{"compound": "initially uncovered monoclinic-phase HfO₂ (-111) facet following adsorption of 1.5 HCl per square nanometre", "system": "reaction HCl(g) → HCl(surface, split or whole), 1.31 nm² cell", "method": "r2SCAN+rVV10", "remark": "not checked against measurements", "mean reaction energy (from zero up to this coverage) [eV]": -2.21, "mean reaction energy (from 0.8 per nm² up to this coverage) [eV]": -2.19}
{"compound": "initially pristine (10-10) surface of β-Si₃N₄ in which 4.5 nitrogen atoms per nm² have each been exchanged for 3 Cl", "system": "reaction N(surface) + 3 HCl(g) → 3 Cl(surface) + NH3(g), 1.32 nm² cell", "method": "rev-vdW-DF2//r2SCAN+rVV10", "remark": "not checked against measurements; a rebuilt layer, which a real surface needn't reach", "mean reaction energy (from zero up to this coverage) [eV]": -3.85, "mean reaction energy (from 3.0 per nm² up to this coverage) [eV]": -3.96}
{"compound": "initially bare MgO(100), after replacing 11.4 O per nm² by 2 F each", "system": "reaction O(surface) + 2 HF(g) → 2 F(surface) + H2O(g), 1.41 nm² cell", "method": "rev-vdW-DF2//r2SCAN+rVV10", "remark": "not checked against measurements; a rebuilt layer, which a real surface needn't reach; the slab may be too thin", "mean reaction energy (from zero up to this coverage) [eV]": -2.03, "mean reaction energy (from 8.5 per nm² up to this coverage) [eV]": -1.61}
{"compound": "initially unpassivated, dimerized silicon (100) in the buckled p(2×2) structure, after adsorbing 3.4 bromine atoms per nm²", "system": "reaction 1/2 Br2(g) → Br(surface), 1.18 nm² cell", "method": "r2SCAN+rVV10", "remark": "this method missed its lab check on metals", "mean reaction energy (from zero up to this coverage) [eV]": -2.48, "mean reaction energy (from 1.7 per nm² up to this coverage) [eV]": -2.48}